Calculated properties

| Formula | Symmetry | Method | Formation energy [eV/atom] |
|---|---|---|---|
| TaSbO4 | P-1 | r2SCAN meta-GGA | -2.4 |